loss of one H atom from adsorbed CH3N(CH)CH3 to the Ru(0001) surface, leaving CH3N(C)CH3* and H* by harmonic transition-state theory on r2SCAN+rVV10//rev-vdW-DF2 (remark: the same calculation in rev-vdW-DF2 missed its lab check on barriers) -> 200 °C forward rate constant, log10(k/s⁻¹) 13.0, 300 °C forward rate constant, log10(k/s⁻¹) 13.1, 400 °C forward rate constant, log10(k/s⁻¹) 13.1, 300 °C reverse rate constant per site at unit coverages, log10(k/s⁻¹) 5.0
CHNH(ad) → HCN(ad) + H(ad) on β-Mo2N(001) (Mo/N-terminated) by harmonic transition-state theory on optB88-vdW//rev-vdW-DF2 (remark: the same calculation in rev-vdW-DF2 missed its lab check on barriers) -> 200 °C forward rate constant, log10(k/s⁻¹) 3.0, 300 °C forward rate constant, log10(k/s⁻¹) 4.8, 400 °C forward rate constant, log10(k/s⁻¹) 6.1, 300 °C reverse rate constant per site at unit coverages, log10(k/s⁻¹) 3.4
the reaction Si(CH3)3(N(CH3)2)* → Si(CH3)2(N(CH3)2)* + CH3* on W(110) by harmonic transition-state theory on optB88-vdW//rev-vdW-DF2 (remark: the same calculation in rev-vdW-DF2 missed its lab check on barriers) -> 200 °C forward rate constant, log10(k/s⁻¹) 4.2, 300 °C forward rate constant, log10(k/s⁻¹) 5.5, 400 °C forward rate constant, log10(k/s⁻¹) 6.3, 300 °C reverse rate constant per site at unit coverages, log10(k/s⁻¹) -5.3, log10 of the reaction probability per gas-surface collision at 300 °C -3.1
CH2CH* fragmentation step giving CH2* + CH* on a RhAl(110) slab with an Al/Rh mixed termination by harmonic transition-state theory on RPBE//rev-vdW-DF2 (remark: the saddle has no imaginary mode on a rigid slab) -> 200 °C forward rate constant, log10(k/s⁻¹) -3.9, 300 °C forward rate constant, log10(k/s⁻¹) -0.9, 400 °C forward rate constant, log10(k/s⁻¹) 1.2, 300 °C reverse rate constant per site at unit coverages, log10(k/s⁻¹) 8.3
CHCHCHC* → CHCHCH* + C* on Si-terminated tetragonal MoSi2(112) by harmonic transition-state theory on r2SCAN+rVV10//rev-vdW-DF2 (remark: the same calculation in rev-vdW-DF2 missed its lab check on barriers) -> 200 °C forward rate constant, log10(k/s⁻¹) -7.2, 300 °C forward rate constant, log10(k/s⁻¹) -3.6, 400 °C forward rate constant, log10(k/s⁻¹) -1.2
loss of one O atom from adsorbed N2O to the Ni(111) surface, leaving N2* and O* by harmonic transition-state theory on rev-vdW-DF2 (remark: this method missed its lab check on barriers) -> 200 °C forward rate constant, log10(k/s⁻¹) 11.8, 300 °C forward rate constant, log10(k/s⁻¹) 11.9, 400 °C forward rate constant, log10(k/s⁻¹) 12.1, 300 °C reverse rate constant per site at unit coverages, log10(k/s⁻¹) -12.4, log10 of the reaction probability per gas-surface collision at 300 °C -0.1
elementary step COH* → OH* + C* on Al-terminated θ-phase CuAl2(001) by harmonic transition-state theory on RPBE//rev-vdW-DF2 -> 200 °C forward rate constant, log10(k/s⁻¹) 7.2, 300 °C forward rate constant, log10(k/s⁻¹) 8.2, 400 °C forward rate constant, log10(k/s⁻¹) 8.8, 300 °C reverse rate constant per site at unit coverages, log10(k/s⁻¹) -4.4
*HCOOH → *HCOO + *H on Mo(110) predosed with oxygen to 6.2 atoms nm⁻², supercell area of 1.12 nm² by harmonic transition-state theory on r2SCAN+rVV10//rev-vdW-DF2 (remark: the same calculation in rev-vdW-DF2 missed its lab check on clean surfaces' barriers; the layer rearranges into a higher form than its reference, and a lower one may exist; the barrier may be too high, as the path starts above the reactants' lowest state) -> 200 °C forward rate constant, log10(k/s⁻¹) 9.5, 300 °C forward rate constant, log10(k/s⁻¹) 10.4, 400 °C forward rate constant, log10(k/s⁻¹) 11.0
reaction Ti(N(CH3)2)Cl* → Ti(N(CH3)2)* + Cl* on Al-terminated γ-TiAl(110) by harmonic transition-state theory on r2SCAN+rVV10//rev-vdW-DF2 (remark: the same calculation in rev-vdW-DF2 missed its lab check on barriers; the energy of spin polarization is rev-vdW-DF2's; the slab's lower magnetic state isn't used) -> 200 °C forward rate constant, log10(k/s⁻¹) 0.6, 300 °C forward rate constant, log10(k/s⁻¹) 2.6, 400 °C forward rate constant, log10(k/s⁻¹) 4.0, 300 °C reverse rate constant per site at unit coverages, log10(k/s⁻¹) 12.4
the reaction COH* → OH* + C* on Rh(111) by harmonic transition-state theory on r2SCAN+rVV10//rev-vdW-DF2 (remark: the same calculation in rev-vdW-DF2 missed its lab check on barriers; the slab's lower magnetic state isn't used) -> 200 °C forward rate constant, log10(k/s⁻¹) -5.2, 300 °C forward rate constant, log10(k/s⁻¹) -2.1, 400 °C forward rate constant, log10(k/s⁻¹) 0.0, 300 °C reverse rate constant per site at unit coverages, log10(k/s⁻¹) 1.0
the reaction Ni(CH3N(CH3)CH2CHN(CH3)CH3)Cl2* → NiCl2* + CH3N(CH3)CH2CHN(CH3)CH3* on Ni-terminated δ-Ni2Si(100) (axes b < a < c) by harmonic transition-state theory on optB88-vdW//rev-vdW-DF2 (remark: the same calculation in rev-vdW-DF2 missed its lab check on barriers; the barrier may be far too high, as the path may not begin at the reactant's lowest pose) -> 200 °C forward rate constant, log10(k/s⁻¹) 7.2, 300 °C forward rate constant, log10(k/s⁻¹) 8.1, 400 °C forward rate constant, log10(k/s⁻¹) 8.7, 300 °C reverse rate constant per site at unit coverages, log10(k/s⁻¹) 4.9
the reaction AlH(CH3)2Cl* + CoCl* → Al(CH3)2Cl* + CoHCl* on Al/Co-terminated CoAl(110) by harmonic transition-state theory on rev-vdW-DF2 (remark: this method missed its lab check on barriers; the program warned about an electronic state; the path may rise further; only an estimate, as no saddle converged) -> log10 of the forward rate coefficient in s⁻¹ per surface site at 200 °C, for unit coverages of the reactants 3.8, log10 of the forward rate coefficient in s⁻¹ per surface site at 300 °C, for unit coverages of the reactants 5.1, log10 of the forward rate coefficient in s⁻¹ per surface site at 400 °C, for unit coverages of the reactants 6.0, 300 °C reverse rate constant per site at unit coverages, log10(k/s⁻¹) 4.6
loss of one H atom from adsorbed HCN to the Ir(211) surface, leaving CN* and H* by harmonic transition-state theory on optB88-vdW//rev-vdW-DF2 (remark: the same calculation in rev-vdW-DF2 missed its lab check on barriers) -> 200 °C forward rate constant, log10(k/s⁻¹) 6.4, 300 °C forward rate constant, log10(k/s⁻¹) 7.4, 400 °C forward rate constant, log10(k/s⁻¹) 8.1, 300 °C reverse rate constant per site at unit coverages, log10(k/s⁻¹) 5.0, log10 of the reaction probability per gas-surface collision at 300 °C 0.0
the reaction Ru(OH)* + H* → Ru* + H2O* on Ru/Si-terminated CsCl-type RuSi(110) by harmonic transition-state theory on r2SCAN+rVV10//rev-vdW-DF2 (remark: the same calculation in rev-vdW-DF2 missed its lab check on barriers; the saddle is only one stage's, and another may be higher; DFT didn't follow the whole path) -> log10 of the forward rate coefficient in s⁻¹ per surface site at 200 °C, for unit coverages of the reactants 0.8, log10 of the forward rate coefficient in s⁻¹ per surface site at 300 °C, for unit coverages of the reactants 2.8, log10 of the forward rate coefficient in s⁻¹ per surface site at 400 °C, for unit coverages of the reactants 4.2, 300 °C reverse rate constant per site at unit coverages, log10(k/s⁻¹) 6.7
I atom transfer from adsorbed SiHI to the Si-terminated NbSi2(10-12) surface, leaving SiH* by harmonic transition-state theory on optB88-vdW//rev-vdW-DF2 (remark: the same calculation in rev-vdW-DF2 missed its lab check on barriers; the saddle is mainly another motion than the bond's breaking) -> 200 °C forward rate constant, log10(k/s⁻¹) 7.7, 300 °C forward rate constant, log10(k/s⁻¹) 8.6, 400 °C forward rate constant, log10(k/s⁻¹) 9.2, 300 °C reverse rate constant per site at unit coverages, log10(k/s⁻¹) 2.6
SiBr3N(CH3)2(ads) → SiBr2N(CH3)2(ads) + Br(ads) on Si-terminated C54-phase TiSi2(111) by harmonic transition-state theory on rev-vdW-DF2 (remark: this method missed its lab check on barriers) -> 200 °C forward rate constant, log10(k/s⁻¹) 7.5, 300 °C forward rate constant, log10(k/s⁻¹) 8.4, 400 °C forward rate constant, log10(k/s⁻¹) 9.1, 300 °C reverse rate constant per site at unit coverages, log10(k/s⁻¹) -1.1, log10 of the reaction probability per gas-surface collision at 300 °C -4.0
elementary step SiF3I* + * → SiF3* + I* on tetragonal WSi2(112) with Si termination by harmonic transition-state theory on optB88-vdW//rev-vdW-DF2 (remark: the same calculation in rev-vdW-DF2 missed its lab check on barriers) -> 200 °C forward rate constant, log10(k/s⁻¹) 9.6, 300 °C forward rate constant, log10(k/s⁻¹) 10.1, 400 °C forward rate constant, log10(k/s⁻¹) 10.4, 300 °C reverse rate constant per site at unit coverages, log10(k/s⁻¹) -2.8, log10 of the reaction probability per gas-surface collision at 300 °C -2.5
I loss from cyclic CH(SiI3)CHCHCHCH* to cyclic CH(SiI2)CHCHCHCH* and adsorbed I on Si-terminated NiSi2(111) by harmonic transition-state theory on rev-vdW-DF2 (remark: this method missed its lab check on barriers) -> 200 °C forward rate constant, log10(k/s⁻¹) 5.8, 300 °C forward rate constant, log10(k/s⁻¹) 7.1, 400 °C forward rate constant, log10(k/s⁻¹) 8.0, 300 °C reverse rate constant per site at unit coverages, log10(k/s⁻¹) -1.6, log10 of the reaction probability per gas-surface collision at 300 °C 0.0
loss of one H atom from adsorbed CH2CCH2 to the Cu(111) surface, leaving CH2CCH* and H* by harmonic transition-state theory on optB88-vdW//rev-vdW-DF2 (remark: the same calculation in rev-vdW-DF2 missed its lab check on barriers) -> 200 °C forward rate constant, log10(k/s⁻¹) 2.2, 300 °C forward rate constant, log10(k/s⁻¹) 4.2, 400 °C forward rate constant, log10(k/s⁻¹) 5.6, 300 °C reverse rate constant per site at unit coverages, log10(k/s⁻¹) 4.9, log10 of the reaction probability per gas-surface collision at 300 °C -8.0
O atom transfer from adsorbed MoOCl4 to the Si-terminated Mo3Si(110) surface, leaving MoCl4* by harmonic transition-state theory on RPBE//rev-vdW-DF2 -> 200 °C forward rate constant, log10(k/s⁻¹) 8.3, 300 °C forward rate constant, log10(k/s⁻¹) 9.2, 400 °C forward rate constant, log10(k/s⁻¹) 9.7, 300 °C reverse rate constant per site at unit coverages, log10(k/s⁻¹) 8.3, log10 of the reaction probability per gas-surface collision at 300 °C 0.0
reaction Ti(N(CH3)2)3(NH3)(Cp)* → Ti(N(CH3)2)3(Cp)* + NH3* on N/Ti-terminated TiN(100) by harmonic transition-state theory on RPBE//rev-vdW-DF2 (remark: only an estimate, as no saddle converged) -> 200 °C forward rate constant, log10(k/s⁻¹) 9.6, 300 °C forward rate constant, log10(k/s⁻¹) 10.1, 400 °C forward rate constant, log10(k/s⁻¹) 10.5, 300 °C reverse rate constant per site at unit coverages, log10(k/s⁻¹) -6.7
the reaction TaBr2* → TaBr* + Br* on Al-terminated Al3Ta(110) by harmonic transition-state theory on optB88-vdW//rev-vdW-DF2 (remark: the same calculation in rev-vdW-DF2 missed its lab check on barriers) -> 200 °C forward rate constant, log10(k/s⁻¹) 5.6, 300 °C forward rate constant, log10(k/s⁻¹) 6.7, 400 °C forward rate constant, log10(k/s⁻¹) 7.5, 300 °C reverse rate constant per site at unit coverages, log10(k/s⁻¹) 10.6
dissociation of adsorbed SiClI into adsorbed SiI and Cl on the Co/Si-terminated CoSi(100) surface by harmonic transition-state theory on RPBE//rev-vdW-DF2 -> 200 °C forward rate constant, log10(k/s⁻¹) 10.0, 300 °C forward rate constant, log10(k/s⁻¹) 10.4, 400 °C forward rate constant, log10(k/s⁻¹) 10.7, 300 °C reverse rate constant per site at unit coverages, log10(k/s⁻¹) 9.3
the reaction Co(CH2CHCH2)* → Co* + CH2CHCH2* on Co(0001) by harmonic transition-state theory on optB88-vdW//rev-vdW-DF2 (remark: the same calculation in rev-vdW-DF2 missed its lab check on barriers; no saddle, as the path falls straight to the products) -> 200 °C forward rate constant, log10(k/s⁻¹) 9.0, 300 °C forward rate constant, log10(k/s⁻¹) 9.5, 400 °C forward rate constant, log10(k/s⁻¹) 9.9, 300 °C reverse rate constant per site at unit coverages, log10(k/s⁻¹) 8.6
step in which adsorbed TiF4 and adsorbed AlI2 react to give adsorbed AlFI2 and adsorbed TiF3 on Al-terminated Al3Ti(110) by harmonic transition-state theory on r2SCAN+rVV10//rev-vdW-DF2 (remark: the same calculation in rev-vdW-DF2 missed its lab check on barriers) -> log10 of the forward rate coefficient in s⁻¹ per surface site at 200 °C, for unit coverages of the reactants 5.7, log10 of the forward rate coefficient in s⁻¹ per surface site at 300 °C, for unit coverages of the reactants 7.0, log10 of the forward rate coefficient in s⁻¹ per surface site at 400 °C, for unit coverages of the reactants 7.9